First-principles data

| Crystal | Symmetry | Theory | Mixing energy relative to ZnSe and MgSe in the F-43m structure [meV per atom] |
|---|---|---|---|
| MgZnSe2 | P-4m2, #115 | PET-OMat-S (machine-learned potential) | 12.14 |